First-principles data

formula  system  functional  remark  reaction enthalpy at 298 K [eV]
reaction Sc(Me-amd)3(g) + 1/2 Si2H6(g) → ScSi(s) + 3 C2H4(g) + 6 HCN(g) + 6 H2(g)  Me-amd: N,N'-dimethylacetamidinate  ωB97M(2) with measured sublimation enthalpies and rev-vdW-DF2's formation energy of the solid  the same calculation in ωB97M-V missed its lab check  11.78